First-principles data

Formula	Space group	Method	Average distance from Cr to its 7 nearest neighbors [angstrom]	Average distance from Mo to its 7 nearest neighbors [angstrom]
CrMo3B4	Cm	r2SCAN	2.293	2.325